First-principles data

We ran r2SCAN meta-GGA on W-site Pb (Pb_W) (11-fold site) in WAl4 (P1, #1) (1-in-6 replacement) and found that its ΔE_sub is 3.41 eV.